Calculated properties

PBEsol run on Ti6C5Se (C2/m) finished: ΔHf = -0.83 eV/atom
HSE06 run on Zr5Co (Cmmm) finished: ΔHf = 0.08 eV/atom
r²SCAN run on CdSnAs2 (Cm) finished: ΔHf = -0.13 eV/atom [observed: CdSnAs2 (I-42d): formation enthalpy -60.7 kJ/mol]
WC run on Sc3VO6 (R3) (remark: doubtful: it includes the strain energy of another functional's geometry) finished: ΔHf = -3.44 eV/atom
r²SCAN run on V4Pt3Co (P4/mmm) (remark: doubtful: it includes the strain energy of another functional's geometry) finished: ΔHf = -0.26 eV/atom
PET-OMat-S (machine-learned potential) run on Hf4CrC2Te (P-6m2) finished: ΔHf = -0.51 eV/atom
SevenNet-l3i5 (machine-learned potential) run on Y2MnCu4As3 (P-4m2) finished: ΔHf = -0.50 eV/atom
PBEsol run on Na2CdGeSe2Te2 (Fmm2) finished: ΔHf = -0.48 eV/atom
MACE-MPA-0 (machine-learned potential) run on Nb4TiC3 (P63/mmc) finished: ΔHf = -0.48 eV/atom
HSE06 run on TaNb2WC4 (R-3m), R-3m ordering, 20% unlike pairs (remark: doubtful: it includes the strain energy of another functional's geometry) finished: ΔHf = -0.47 eV/atom
PBEsol run on TaNiCo2 (P4/mmm) finished: ΔHf = -0.31 eV/atom
PET-MAD-S 1.6 (machine-learned potential) run on Al7N5P2 (I-4m2) finished: ΔHf = -1.16 eV/atom